First-principles data

When a substitutional Ge dopant in fcc copper (1 of 27 replaced) is calculated with DFT-r2SCAN, the a-axis lattice constant is 3.590 Å, the ⟨d_NN⟩ (dopant site, 12-fold coordination) is 2.558 Å and the ΔV_atom/V_atom is 1.094 %. When an Ag substitutional on Ge in K₂MnGeF₆ (space group R-3) (1 of 4 replaced) is calculated with DFT-r2SCAN, the a-axis lattice constant is 6.057 Å, the c is 14.54 Å, the ⟨d_NN⟩ (dopant site, 6-fold coordination) is 2.362 Å and the ΔV_atom/V_atom is -0.617 %. We ran DFT-r2SCAN on NiCu₃ (space group C2/m) and found that its a-axis lattice constant is 5.048 Å, its unit-cell edge length b is 5.048 Å and its c is 7.425 Å. When a Sr substitutional on Ba in Ba₂BiTaO₆ (space group C2/m) (1 of 8 replaced) is calculated with DFT-r2SCAN, the a-axis lattice constant is 10.44 Å, the unit-cell edge length b is 6.043 Å, the c is 6.119 Å, the ⟨d_NN⟩ (dopant site, 5-fold coordination) is 2.625 Å and the ΔV_atom/V_atom is -0.273 %. When Ti substituting for Zr in HfZrAsP (space group P63mc) (1 in 8) is calculated with DFT-r2SCAN, the a-axis lattice constant is 3.726 Å, the c is 12.59 Å, the ⟨d_NN⟩ (dopant site, 6-fold coordination) is 2.626 Å and the ΔV_atom/V_atom is -0.923 %. When In substituting for Cu in CuTi2Te4 (space group I41/amd) (1 in 4) is calculated with DFT-r2SCAN, the a-axis lattice constant is 8.141 Å, the c is 11.48 Å, the ⟨d_NN⟩ (dopant site, 4-fold coordination) is 2.784 Å and the ΔV_atom/V_atom is 3.690 %. When SmTlS₂ (space group R-3m) is calculated with DFT-PBEsol, the a-axis lattice constant is 4.084 Å and the c is 21.56 Å. In experiments on SmTlS2 (R-3m), a = 4.13, c = 22.25 Å (alpha-NaFeO2 type). We ran DFT-r2SCAN on Cr substituting for Ge in Ni2Ge (space group P63/mmc) (1 in 12) and found that its a-axis lattice constant is 3.989 Å, its c is 5.020 Å, its ⟨d_NN⟩ (dopant site, 11-fold coordination) is 2.541 Å and its ΔV_atom/V_atom is 0.175 %.